Relaxed structures from a DFT study of the recoil ejection of Pt from the surface of bare Pt(110)

They can include metastable forms, forms that only their symmetry keeps from distorting, and reference structures, such as a clean host or a free molecule. Many lattices were held, and may come from another functional. Learned potentials proposed many of the starting structures, and made any amorphous part.

A slab (64 Pt atoms, net moment 20.9 μB), relaxed in r2SCAN with the first 24 atoms held:
64
Lattice="11.1024 0 0 0 7.8506 0 0 0 23.6" pbc="T T F"
Pt 1.388 1.963 2
Pt 4.163 1.963 2
Pt 6.939 1.963 2
Pt 9.715 1.963 2
Pt 1.388 5.888 2
Pt 4.163 5.888 2
Pt 6.939 5.888 2
Pt 9.715 5.888 2
Pt 0 0 3.388
Pt 2.776 0 3.388
Pt 5.551 0 3.388
Pt 8.327 0 3.388
Pt 0 3.925 3.388
Pt 2.776 3.925 3.388
Pt 5.551 3.925 3.388
Pt 8.327 3.925 3.388
Pt 1.388 1.963 4.776
Pt 4.163 1.963 4.776
Pt 6.939 1.963 4.776
Pt 9.715 1.963 4.776
Pt 1.388 5.888 4.776
Pt 4.163 5.888 4.776
Pt 6.939 5.888 4.776
Pt 9.715 5.888 4.776
Pt 0 0 6.202
Pt 2.775 0 6.202
Pt 5.551 0 6.202
Pt 8.327 0 6.202
Pt 0 3.925 6.202
Pt 2.775 3.925 6.202
Pt 5.551 3.925 6.202
Pt 8.327 3.925 6.202
Pt 1.388 1.963 7.581
Pt 4.163 1.963 7.582
Pt 6.939 1.963 7.582
Pt 9.714 1.963 7.582
Pt 1.388 5.888 7.581
Pt 4.163 5.888 7.582
Pt 6.939 5.888 7.582
Pt 9.714 5.888 7.582
Pt 0 0 8.977
Pt 2.776 0 8.977
Pt 5.551 0 8.977
Pt 8.327 0 8.976
Pt 0 3.925 8.977
Pt 2.776 3.925 8.976
Pt 5.551 3.925 8.977
Pt 8.327 3.925 8.976
Pt 1.389 1.962 10.479
Pt 4.163 1.962 10.48
Pt 6.94 1.962 10.479
Pt 9.714 1.962 10.479
Pt 1.389 5.888 10.479
Pt 4.164 5.888 10.48
Pt 6.94 5.888 10.48
Pt 9.714 5.888 10.479
Pt 0 0 11.67
Pt 2.776 -0.001 11.671
Pt 5.552 0 11.67
Pt 8.327 0 11.671
Pt 0 3.925 11.67
Pt 2.776 3.925 11.671
Pt 5.552 3.925 11.67
Pt 8.327 3.925 11.671
